Within r2SCAN+rVV10, KB2C4N in P1 is found to have a magnetic moment of 0.00 μ_B/atom.